Relaxed structures from a DFT study of N at the Σ13 (510)[001] symmetric tilt grain boundary in bcc W

They can include metastable forms and reference structures, such as a clean host or a free molecule. Learned potentials proposed many of the starting structures, and made any amorphous part.

A slab (NW126), relaxed in r2SCAN with the first 18 atoms held:
127
Lattice="4.7535 8.0794 0 -4.7535 8.0794 0 0 0 38.36" pbc="T T F"
W -2.377 4.613 16.933
W 0.791 4.613 16.933
W -0.793 12.692 16.933
W -2.377 7.829 17.267
W 0.791 7.829 17.267
W 3.96 7.829 17.267
W -0.793 2.79 18.548
W -2.377 10.868 18.548
W 0.791 10.869 18.548
W -0.793 6.005 18.559
W 2.375 6.005 18.559
W 0.791 14.084 18.559
W -2.377 7.837 19.839
W 0.791 7.836 19.839
W 3.96 7.837 19.839
W -2.377 4.613 20.189
W 0.791 4.613 20.189
W -0.793 12.692 20.189
W -0.792 8.614 6.449
W -3.892 8.311 6.478
W 2.306 8.311 6.478
N -0.793 5.062 6.789
W -0.793 11.285 7.029
W 0.692 3.571 7.075
W 2.476 11.65 7.075
W -2.334 6.532 7.491
W 0.749 6.532 7.491
W -0.793 14.688 7.511
W -0.793 1.573 8.108
W -2.416 9.641 8.169
W 0.831 9.642 8.169
W 2.369 4.664 8.744
W 0.799 12.743 8.744
W -0.793 4.649 8.919
W -3.969 7.744 9.418
W 2.383 7.744 9.418
W -0.793 7.76 9.391
W 0.792 2.784 10.068
W -0.793 10.868 10.053
W 2.376 10.863 10.068
W -0.793 13.966 10.638
W -2.397 5.905 10.663
W 0.812 5.905 10.663
W -2.378 9.009 11.262
W 0.792 9.009 11.262
W 3.961 9.005 11.256
W -0.793 4.031 11.92
W -2.375 12.115 11.899
W 0.79 12.115 11.899
W -3.966 7.147 12.511
W 2.38 7.147 12.511
W -0.793 7.155 12.502
W 0.793 2.181 13.165
W -0.793 10.259 13.163
W 2.375 10.26 13.165
W -2.379 5.274 13.764
W 0.793 5.274 13.764
W -0.793 13.35 13.761
W -2.376 8.413 14.339
W 0.79 8.413 14.339
W 3.961 8.413 14.334
W -2.378 11.499 15.047
W 0.792 11.499 15.047
W -0.793 3.422 15.055
W -0.793 6.509 15.547
W 2.376 6.504 15.553
W 0.791 14.584 15.553
W 0.791 1.624 16.307
W -0.793 9.703 16.308
W 2.376 9.703 16.307
W 0.792 1.625 20.809
W -0.793 9.704 20.812
W 2.376 9.704 20.809
W -0.793 6.515 21.559
W 2.376 6.515 21.56
W 0.792 14.594 21.561
W -0.792 3.424 22.066
W -2.377 11.504 22.066
W 0.792 11.504 22.065
W -2.376 8.417 22.771
W 0.792 8.418 22.773
W 3.961 8.416 22.772
W -2.377 5.278 23.351
W 0.792 5.278 23.35
W -0.792 13.358 23.35
W 0.792 2.188 23.958
W -0.792 10.266 23.961
W 2.378 10.267 23.959
W -3.96 7.154 24.612
W -0.792 7.153 24.605
W 2.377 7.155 24.61
W -0.792 4.038 25.207
W 2.377 4.039 25.206
W 0.793 12.118 25.203
W -2.375 9.018 25.84
W 0.792 9.019 25.842
W 3.962 9.019 25.841
W -2.379 5.904 26.46
W 0.794 5.904 26.458
W -0.791 13.989 26.463
W 0.797 2.791 27.083
W -0.79 10.886 27.088
W 2.375 10.874 27.084
W -3.96 7.762 27.708
W -0.796 7.771 27.689
W 2.378 7.765 27.702
W -0.79 4.652 28.299
W 2.384 4.667 28.302
W 0.788 12.745 28.294
W -0.794 1.536 28.94
W -2.356 9.616 28.929
W 0.78 9.621 28.935
W -2.37 6.535 29.585
W 0.773 6.542 29.563
W -0.788 14.598 29.615
W 0.829 3.408 30.17
W -0.786 11.522 30.247
W 2.353 11.508 30.185
W -3.949 8.426 30.813
W -0.793 8.449 30.839
W 2.365 8.407 30.811
W -0.71 5.043 31.337
W 2.182 5.408 31.276
W 0.913 13.461 31.259
W -0.813 2.239 31.854
W -2.376 10.173 31.86
W 0.813 10.161 31.859

A slab (NW126), relaxed in r2SCAN with the first 18 atoms held:
127
Lattice="4.7535 8.0794 0 -4.7535 8.0794 0 0 0 38.36" pbc="T T F"
W -2.377 4.613 16.933
W 0.791 4.613 16.933
W -0.793 12.692 16.933
W -2.377 7.829 17.267
W 0.791 7.829 17.267
W 3.96 7.829 17.267
W -0.793 2.79 18.548
W -2.377 10.868 18.548
W 0.791 10.869 18.548
W -0.793 6.005 18.559
W 2.375 6.005 18.559
W 0.791 14.084 18.559
W -2.377 7.837 19.839
W 0.791 7.836 19.839
W 3.96 7.837 19.839
W -2.377 4.613 20.189
W 0.791 4.613 20.189
W -0.793 12.692 20.189
W -0.799 8.295 6.497
W 2.389 8.291 6.497
W -3.972 8.42 6.508
W 0.826 3.195 7.038
W -0.945 11.598 7.093
W 2.495 11.586 7.1
W -2.367 6.551 7.544
W 0.79 6.577 7.521
W -0.805 14.623 7.546
W 0.793 9.657 8.106
W -0.818 1.556 8.167
W -2.349 9.626 8.173
W 0.793 12.727 8.749
W -0.785 4.662 8.775
W 2.362 4.665 8.785
W -3.964 7.744 9.42
W -0.777 7.746 9.426
W 2.362 7.748 9.424
W 0.792 2.781 10.066
W -0.789 10.873 10.065
W 2.372 10.873 10.068
W -2.377 5.888 10.653
W 0.789 5.894 10.668
W -0.793 13.968 10.656
W -2.374 9.005 11.262
W 0.792 9.016 11.257
W 3.957 9.006 11.261
W -0.795 4.031 11.902
W -2.376 12.11 11.903
W 0.792 12.115 11.9
W -3.962 7.146 12.509
W -0.792 7.145 12.509
W 2.375 7.145 12.508
W 0.791 2.179 13.167
W -0.793 10.26 13.168
W 2.376 10.259 13.169
W -2.377 5.271 13.762
W 0.791 5.27 13.768
W -0.794 13.351 13.763
W -2.379 8.412 14.337
W 0.791 8.412 14.334
W 3.961 8.412 14.336
W -0.793 3.418 15.049
W -2.378 11.498 15.05
W 0.791 11.499 15.05
W -0.793 6.504 15.552
W 2.376 6.504 15.552
W 0.791 14.583 15.552
W 0.791 1.623 16.308
W -0.793 9.703 16.308
W 2.376 9.703 16.309
W 0.792 1.624 20.808
W -0.793 9.704 20.812
W 2.376 9.704 20.812
W -0.792 6.516 21.559
W 2.376 6.515 21.559
W 0.792 14.596 21.562
W -0.793 3.424 22.065
W -2.377 11.504 22.065
W 0.792 11.505 22.066
W -2.376 8.417 22.772
W 0.792 8.417 22.773
W 3.96 8.417 22.772
W -2.377 5.278 23.35
W -0.793 13.358 23.35
W 0.792 5.277 23.352
W 0.792 2.187 23.956
W -0.793 10.267 23.961
W 2.377 10.267 23.961
W -3.961 7.157 24.614
W -0.792 7.154 24.607
W 2.376 7.154 24.607
W -0.793 4.039 25.203
W -2.376 12.118 25.203
W 0.792 12.119 25.205
W -2.373 9.019 25.842
W 0.792 9.018 25.847
W 3.957 9.02 25.842
W -2.379 5.911 26.46
W 0.792 5.907 26.461
W -0.789 13.99 26.46
W 0.792 2.791 27.068
W -0.784 10.88 27.091
W 2.369 10.88 27.091
W -3.961 7.765 27.706
W -0.786 7.766 27.705
W 2.37 7.766 27.704
W -0.806 4.67 28.286
W 2.391 4.67 28.286
W 0.792 12.754 28.301
W -0.823 1.531 28.937
W -2.346 9.611 28.937
W 0.792 9.614 28.952
W -2.369 6.528 29.6
W 0.793 6.529 29.609
W -0.8 14.607 29.599
W 0.792 3.404 30.053
W -0.77 11.519 30.232
W 2.355 11.52 30.232
W -3.961 8.441 30.797
W -0.807 8.433 30.844
W 2.392 8.434 30.844
W -0.677 5.143 31.322
W 2.263 5.141 31.322
W 0.79 13.549 31.267
W -0.733 2.262 31.875
W 0.793 10.132 31.884
W -2.436 10.341 31.875
N 0.792 3.822 32.206

A slab (W126), relaxed in r2SCAN with the first 18 atoms held:
126
Lattice="4.7535 8.0794 0 -4.7535 8.0794 0 0 0 38.36" pbc="T T F"
W -2.377 4.613 16.933
W 0.791 4.613 16.933
W -0.793 12.692 16.933
W -2.377 7.829 17.267
W 0.791 7.829 17.267
W 3.96 7.829 17.267
W -0.793 2.79 18.548
W -2.377 10.868 18.548
W 0.791 10.869 18.548
W -0.793 6.005 18.559
W 2.375 6.005 18.559
W 0.791 14.084 18.559
W -2.377 7.837 19.839
W 0.791 7.836 19.839
W 3.96 7.837 19.839
W -2.377 4.613 20.189
W 0.791 4.613 20.189
W -0.793 12.692 20.189
W -0.794 8.298 6.497
W 2.392 8.29 6.497
W -3.981 8.419 6.507
W 0.861 3.199 7.037
W -0.959 11.602 7.09
W 2.477 11.58 7.103
W -2.368 6.555 7.542
W 0.79 6.575 7.521
W -0.804 14.619 7.546
W 0.794 9.656 8.107
W -0.816 1.56 8.163
W -2.346 9.621 8.176
W 0.794 12.727 8.749
W -0.788 4.66 8.77
W 2.36 4.667 8.791
W -3.965 7.743 9.42
W -0.775 7.744 9.427
W 2.364 7.749 9.422
W 0.792 2.781 10.066
W -0.789 10.873 10.063
W 2.372 10.873 10.069
W -2.377 5.887 10.652
W 0.788 5.894 10.668
W -0.793 13.969 10.657
W -2.374 9.004 11.262
W 0.793 9.016 11.257
W 3.957 9.007 11.261
W -0.795 4.03 11.902
W -2.377 12.11 11.903
W 0.792 12.115 11.9
W -3.962 7.146 12.509
W -0.792 7.145 12.51
W 2.375 7.145 12.508
W 0.791 2.179 13.167
W -0.793 10.259 13.168
W 2.376 10.259 13.17
W -2.377 5.271 13.761
W 0.792 5.27 13.768
W -0.794 13.351 13.763
W -2.378 8.412 14.337
W 0.791 8.412 14.334
W 3.961 8.412 14.336
W -0.793 3.418 15.049
W -2.378 11.498 15.05
W 0.791 11.499 15.05
W -0.793 6.503 15.553
W 2.376 6.505 15.551
W 0.791 14.583 15.552
W 0.791 1.623 16.308
W -0.793 9.703 16.308
W 2.375 9.703 16.31
W 0.791 1.625 20.809
W -0.793 9.704 20.81
W 2.376 9.704 20.811
W -0.793 6.515 21.561
W 2.376 6.515 21.559
W 0.791 14.595 21.561
W -0.793 3.425 22.067
W -2.378 11.504 22.067
W 0.791 11.505 22.065
W -2.378 8.417 22.772
W 0.791 8.418 22.773
W 3.96 8.418 22.772
W -2.378 5.28 23.351
W 0.791 5.279 23.351
W -0.793 13.358 23.351
W 0.792 2.189 23.958
W -0.794 10.268 23.959
W 2.376 10.268 23.961
W -3.963 7.156 24.612
W -0.793 7.156 24.61
W 2.376 7.154 24.605
W -0.793 4.04 25.206
W 2.376 4.039 25.207
W 0.791 12.119 25.204
W -2.378 9.02 25.841
W 0.792 9.02 25.842
W 3.959 9.02 25.84
W -2.378 5.911 26.463
W 0.79 5.905 26.459
W -0.791 13.985 26.46
W 0.787 2.793 27.083
W -0.79 10.875 27.084
W 2.374 10.887 27.089
W -3.962 7.764 27.708
W -0.794 7.766 27.703
W 2.379 7.773 27.689
W -0.799 4.669 28.302
W 2.375 4.654 28.3
W 0.796 12.747 28.295
W -0.813 1.538 28.93
W -2.374 9.617 28.94
W 0.805 9.622 28.935
W -2.38 6.519 29.616
W 0.811 6.543 29.564
W -0.8 14.617 29.584
W 0.756 3.41 30.17
W -0.768 11.509 30.184
W 2.371 11.524 30.248
W -3.974 8.426 30.812
W -0.78 8.408 30.811
W 2.378 8.452 30.839
W 2.304 5.041 31.338
W -0.599 5.409 31.276
W 0.666 13.466 31.261
W -0.79 2.094 31.86
W 0.772 10.163 31.86
W -2.358 10.323 31.854
